Calculated properties

At the PBEsol level, neutral antisite As on the Co sublattice in CoLiAs (P4/nmm) (24-atom cell, from the pure elements) shows a formation energy of 1.7 eV.
According to MACE-MPA-0 (machine-learned potential), neutral antisite C on the N sublattice in Ti2CN (R-3m) (28-atom cell, from the pure elements) has a formation energy of 1.9 eV.
According to MACE-MPA-0 (machine-learned potential), neutral antisite Ga on the Al sublattice (site 2 of 4) in Al4GaSb5 (R3m) (40-atom cell, from the pure elements) has a formation energy of 0.0 eV.
At the MACE-MPA-0 (machine-learned potential) level, the neutral O vacancy (site 4 of 4) in TaSrNO2 (C2/m) (40-atom cell, from the pure elements) shows a formation energy of 5.8 eV.
At the PBE level, a neutral Te vacancy in α-GeTe (R3m) (32-atom cell, Te-rich) (remark: doubtful: it includes the strain energy of another functional's geometry) shows a formation energy of 2.2 eV.
According to LDA, a neutral interstitial H atom in MnMg3Te4 (P-4m2) (32-atom cell, from the pure elements) has a formation energy of 0.2 eV.
At the PBEsol level, the neutral Ni vacancy (site 3 of 3) in Al5Ni3 (P4/mmm) (32-atom cell, Al-rich) shows a formation energy of -0.1 eV.
According to PBE, a neutral native Ag interstitial in AlAg (R-3m) (32-atom cell, Ag-rich) (remark: doubtful: it includes the strain energy of another functional's geometry) has a formation energy of 3.1 eV.
According to PBE, a neutral native As interstitial in Al5GaP2As4 (Cm) (36-atom cell, from the pure elements) has a formation energy of 3.4 eV.
According to rSCAN, a neutral interstitial B atom in cubic Laves phase Mo2Zr (24-atom cell, Zr-rich) (remark: doubtful: it includes the strain energy of another functional's geometry) has a formation energy of 1.2 eV.
At the optB88-vdW level, the neutral Te vacancy (next to 3 Cd and 1 Zn) in ZnCdTe2 (P3m1) (36-atom cell, from the pure elements) (remark: doubtful: it includes the strain energy of another functional's geometry) shows a formation energy of 1.7 eV.
According to LDA, a neutral Si-on-Ge antisite in GeSi2O6 (C2) (36-atom cell, from the pure elements) (remark: doubtful: it includes the strain energy of another functional's geometry) has a formation energy of -3.9 eV.
According to PBE+D3(BJ), a neutral Te vacancy in Al4TeSe2S (P3m1) (32-atom cell, from the pure elements) has a formation energy of 1.8 eV.
At the MACE-MPA-0 (machine-learned potential) level, the neutral Ge vacancy (next to 4 Ge) in SiGe7 (P-43m) (64-atom cell, Ge-rich) shows a formation energy of 1.9 eV.
At the MACE-MPA-0 (machine-learned potential) level, neutral antisite As on the Ga sublattice (site 3 of 3) in AlGa5As6 (R3) (48-atom cell, from the pure elements) shows a formation energy of 1.5 eV.
According to r2SCAN+D3(BJ), a neutral interstitial H atom in Mo3B2 (P4/mbm) (30-atom cell, B-rich) has a formation energy of 0.9 eV.
At the PBE level, a neutral H interstitial in MgCdZn2O4 (P3m1) (48-atom cell, from the pure elements) shows a formation energy of 0.6 eV.
At the WC level, the neutral Ni vacancy in Ni2GeO4 (Fd-3m) (28-atom cell, from the pure elements) (remark: doubtful: it includes the strain energy of another functional's geometry) shows a formation energy of 1.8 eV.
According to PBEsol, a neutral Mg vacancy in MgB2Si2 (P21/c) (30-atom cell, from the pure elements) has a formation energy of 2.4 eV.
According to rSCAN, neutral antisite Mg on the Sb sublattice in GaMg6Sb (Pmm2) (32-atom cell, from the pure elements) (remark: doubtful: it includes the strain energy of another functional's geometry) has a formation energy of 0.5 eV.
At the PBEsol level, neutral antisite Tl on the Sb sublattice in TlSbPBr (R3m) (28-atom cell, from the pure elements) shows a formation energy of 0.2 eV.
At the PBEsol level, neutral antisite Zn on the S sublattice in ZnCdS2 (P-4m2) (32-atom cell, from the pure elements) shows a formation energy of 4.0 eV.
According to PBEsol, a neutral Ti vacancy (site 1 of 4) in Ti3CN2 (C2/m) (36-atom cell, from the pure elements) has a formation energy of 4.6 eV.
At the r2SCAN+D3(BJ)-ATM level, the neutral Te vacancy in a sheet of TiSTe (under +3% of biaxial strain in its plane, 36-atom cell, from the pure elements) (remark: doubtful: it includes the strain energy of another functional's geometry) shows a formation energy of 1.5 eV.